Computed values

[detailed balance with unit sticking on r²SCAN+rVV10//rev-vdW-DF2] C2H4 adsorbate on Mo(110) (remark: the same calculation in rev-vdW-DF2 missed its lab check on binding energies): log10 of the thermal desorption rate constant k_des in s⁻¹ at 200 °C = -4.9, log10 of the thermal desorption rate constant k_des in s⁻¹ at 300 °C = -1.1, log10 of the thermal desorption rate constant k_des in s⁻¹ at 400 °C = 1.6